DFT results

RnF₃ (space group P2₁/c) by r2SCAN+D3(BJ) => mean distance between the Rn site and its first-shell neighbors 2.059 Å